Simulation summary

Formula	Space group	Case	Method	Remark	Substitution energy [eV]
ZnBa2O3	No. 15	C at the O position (site 1 of 4), 1 out of 12	MACE-MPA-0+D3(BJ) (machine-learned potential)	-	6.9
LaNi2Al5	Immm	Cu substituting for Ni, 1 in 8	MACE-MPA-0 (machine-learned potential)	-	0.8
NbLaPO	No. 129	S at the O position, 1 out of 8	WC	doubtful: it includes the strain energy of another functional's geometry	4.5
ordered Hf0.5Zr1.5Pd	No. 99	Pt at the Pd position (next to 8 Zr), 1 out of 8	TM	doubtful: it includes the strain energy of another functional's geometry	-0.7
monazite-type BiPO4	-	Si at the P position, 1 out of 4	HSE06	-	1.8
MoBaO3	No. 194	Sb at the Mo position, 1 out of 8	PBEsol	doubtful: two programs disagree under PBEsol	3.7
ordered Zr0.5Ti0.5N	No. 99	S at the N position (site 3 of 6), 1 out of 24	r2SCAN	-	3.3
monoclinic double perovskite NbInSr2O6	-	Ge at the Nb position, 1 out of 4	r2SCAN	-	6.6
MoW2TaP4	No. 156	Hf at the W position (site 1 of 2), 1 out of 8	r2SCAN+SOC	doubtful: it includes the strain energy of another functional's geometry	-2.0
TiSn3S8	P3m1	Sb substituting for S (site 7 of 8), 1 in 24	r2SCAN+D3(BJ)	-	2.5
In2NbTa2Se6	No. 5	Pb at the Ta position, 1 out of 6	r2SCAN+rVV10	doubtful: it includes the strain energy of another functional's geometry	3.5
PdSe2	No. 61	Ru at the Pd position, 1 out of 8	TM	doubtful: it includes the strain energy of another functional's geometry	-0.5
TiNiSb	F-43m	Pt substituting for Ni, 1 in 8	PBEsol	-	-0.2
SnPb7Se3Te5	No. 1	In at the Pb position (site 2 of 7), 1 out of 14	rev-vdW-DF2	doubtful: it includes the strain energy of another functional's geometry	0.5
PdPt2Ge	No. 69	Si at the Ge position, 1 out of 8	r2SCAN	-	-0.6
ordered Hf0.5Zr0.5Se0.5Te1.5	No. 8	As at the Te position (site 2 of 3), 1 out of 18	HSE06+D3(BJ)	doubtful: it includes the strain energy of another functional's geometry	0.9
BaNi4O8	R-3m	Mn substituting for Ni (site 1 of 2), 1 in 8	PBEsol	-	-2.9
Na2LiScCl6	R3	Cd substituting for Na (site 2 of 2), 1 in 6	r2SCAN	-	3.4
HfTi2SiO8	Cmm2	Bi substituting for Ti (site 2 of 2), 1 in 4	r2SCAN	-	8.2
CdCu2GeS3Se	No. 8	Na at the Cd position, 1 out of 4	PET-OMat-S (machine-learned potential)	-	-0.7
delafossite InAgO2	-	Ca at the Ag position, 1 out of 7	LDA	doubtful: it includes the strain energy of another functional's geometry	-3.7
CuScBaS3	No. 63	As at the S position (6-fold site), 1 out of 18	PET-OMAD-S+D3(BJ) (machine-learned potential)	-	2.6
ordered Mg0.5Hg0.5S	No. 1	Zn at the Mg position (site 1 of 2), 1 out of 8	PBEsol	-	1.2
Al5ScN6	No. 156	Si at the Al position (site 1 of 5), 1 out of 20	r2SCAN+D3(BJ)	doubtful: it includes the strain energy of another functional's geometry	1.9